Calculated properties

| Compound | Case | Method | Remark | Result |
|---|---|---|---|---|
| RuO4 adsorbed on Ru/Si-terminated CsCl-type RuSi(110) precovered with 16.5 Ru per nm² | 0.97 nm² cell | rev-vdW-DF2 | the surface itself rearranges; it may split as it lands | net Bader charge on the adsorbate -1.94 e; work function change on adsorption 0.45 eV; highest harmonic wavenumber of the adsorbate 653 cm-1 |
| polar orthorhombic (Pca21) HfO₂ with Pr on 18.8% of the cation sites and compensating vacancies on 4.69% of the O sites | unstressed, disorder represented by a single Hf₂₆Pr₆O₆₁ quasirandom cell | HSE06 | not checked against measurements; the polar phase is strongly distorted | lattice constant a 5.289 Å; lattice constant b 5.140 Å; lattice constant c 5.185 Å |